First-principles data

NaBa₂Te₃ (space group No. 12) | r2SCAN+rVV10 | mass per unit volume: 4.53 g/cm3 | decomposition energy (negative if stable): 162 meV/atom | cohesive energy: 3.71 eV/atom
K₄LiInSn₃ (space group No. 9) | PBE | mass per unit volume: 3.08 g/cm3 | cohesive energy: 2.15 eV/atom
Pb₂Bi₂Te₄S (space group No. 164) | r2SCAN+rVV10 | mass per unit volume: 7.73 g/cm3 | decomposition energy (negative if stable): 10 meV/atom | cohesive energy: 3.11 eV/atom
CuNi2O3 (space group C2/m) | r2SCAN | mass per unit volume: 6.81 g/cm3 | decomposition energy (negative if stable): 19 meV/atom | cohesive energy: 4.63 eV/atom